First-principles data

With HSE06, we obtain for ZnSiSbAs (space group I212121) (remark: doubtful: it includes the strain energy of another functional's geometry) an enthalpy of mixing ΔH_mix from the I-42d end members ZnSiAs2 and ZnSiSb2 of 33.96 meV per atom.